First-principles data

r2SCAN+rVV10 run on TlPt (space group P6/mmm, no. 191) finished: formation energy per atom = -0.15 eV atom⁻¹